With r²SCAN+rVV10, we obtain for monoclinic In10MgSe10S6 (#10) a heat of formation of -0.8 eV/atom.
Calculations on triclinic Ta4NiMg3Bi2La2Sr4O24 (#2) with DFT-r2SCAN yield a heat of formation of -3.0 eV/atom.
With r²SCAN+rVV10, we obtain for orthorhombic BiCaN (#57) a heat of formation of -0.7 eV/atom.
Calculations on LiNdSi (P4/nmm) with vdW-DF-cx yield a heat of formation of -0.5 eV/atom.